SnSi4C5 (P3m1) (+4.5% uniaxial strain along [11-20], other dimensions held) was studied in GFN1-xTB (tight binding), where its me* equals 0.74 m₀. MgGe3O4 (Amm2) was studied in revPBE, where its me* equals 0.41 m₀. A 2D sheet of AlSe (aluminum monoselenide) (+1.5% uniaxial strain along a shortest lattice vector) was studied in GLLB-SC, where its me* equals 0.36 m₀. Within GLLB-SC, Y3Sc2GaN6 (P3m1) (+1.6% biaxial strain in the (11-20) plane) (remark: doubtful) is found to have a me* of 0.36 m₀. Within GFN1-xTB (tight binding), ZrTi3O8 (C222) (remark: doubtful) is found to have a me* of 1.25 m₀. Within WC, LiInSe2 (Pna21) (-2% biaxial strain in the (010) plane) is found to have a me* of 0.21 m₀. In6TeSe2S3 (Cm) was studied in r²SCAN+D3(BJ), where its me* equals 0.13 m₀. Within DFT (PBEsol), FeAlO3 (R32) (remark: doubtful) is found to have a me* of 3.83 m₀. In3ScO6 (R3) was studied in DFT (PBEsol), where its me* equals 0.26 m₀. Within WC, cubic strontium stannate (at 7.5 GPa) is found to have a me* of 0.20 m₀. Within DFT-LDA, Sr2HfZrO6 (P21/c) (+2.4% biaxial strain in the (001) plane, other dimensions held) is found to have a me* of 0.61 m₀. InScN2 (P-4m2) was studied in DFT (PBEsol), where its me* equals 0.27 m₀. MgCdZn2O4 (P3m1) (-1.5% biaxial strain in the (0001) plane) was studied in DFT (PBE), where its me* equals 0.15 m₀. Within RPBE, Ba2TiSnO6 (P4/mmm) is found to have a me* of 0.68 m₀. Within mBJ, TaSbO5 (P1) (P1 order with 67% unlike pairs) is found to have a me* of 0.59 m₀. Within WC+SOC, rock-salt AgCl (Fm-3m) (+0.8% biaxial strain in the (111) plane) is found to have a me* of 0.25 m₀. In experiments on unstrained AgCl (Fm-3m), the electron mass is 0.43 m_e.